First-principles data

LAK predicts that AlB2-type magnesium diboride has a mean density of states in a window of roughly ±0.4 eV centred on EF of 0.194 states/eV per atom.
rev-vdW-DF2 predicts that ZrPtSe2Te2 (P-3m1, No. 164) has a mean density of states in a window of roughly ±0.4 eV centred on EF of 0.344 states/eV per atom.
DFT-PBEsol gives a substitutional lanthanum impurity at the calcium site in Ca2RhAl3 (R-3m, No. 166) (1 in every 8 substituted) a mean density of states in a window of roughly ±0.4 eV centred on EF of 0.539 states/eV per atom.
DFT-HSE06 gives a neutral lanthanum-on-yttrium antisite (site 3 of 3) in LaY5As6 (C2/m, No. 12) (cell size N_atoms = 36) a mean density of states in a window of roughly ±0.4 eV centred on EF of 0.062 states/eV per atom.
DFT-PBEsol predicts that a substitutional sulfur impurity at the selenium site in Sc2CuSe (P21/m, No. 11) (1 in every 8 substituted) (remark: doubtful: it relaxed to a cell whose proportions differ from the given one's by over 8%) has a mean density of states in a window of roughly ±0.4 eV centred on EF of 0.682 states/eV per atom.
DFT-r2SCAN predicts that Sr2Mg5In3 (P-4m2, No. 115) has a mean density of states in a window of roughly ±0.4 eV centred on EF of 0.444 states/eV per atom.
HSE12s gives a neutral copper vacancy defect in RuPt2CuAl2 (P-4m2, No. 115) (cell size N_atoms = 24) a mean density of states in a window of roughly ±0.4 eV centred on EF of 0.400 states/eV per atom.
DFT-HSE06 gives Si substituting for C in MgScZr2C (P4/mmm) (1 in 6) a mean density of states in a window of roughly ±0.4 eV centred on EF of 0.456 states/eV per atom.
DFT-HSE06 gives a neutral zinc-on-gallium antisite (10-fold site) in Zn7Ga3 (P-1, No. 2) (cell size N_atoms = 30) a mean density of states in a window of roughly ±0.4 eV centred on EF of 0.220 states/eV per atom.
rev-vdW-DF2 predicts that Sr2Pt3AgSn4 (P-4m2, No. 115) has a mean density of states in a window of roughly ±0.4 eV centred on EF of 0.458 states/eV per atom.
rev-vdW-DF2 predicts that a substitutional palladium impurity at the silicon site in HfNi2Si2 (I4/mmm, No. 139) (10% Pd-doped) has a mean density of states in a window of roughly ±0.4 eV centred on EF of 0.608 states/eV per atom.
DFT-r2SCAN predicts that TiTaGe (I4/mmm, No. 139) has a mean density of states in a window of roughly ±0.4 eV centred on EF of 0.570 states/eV per atom.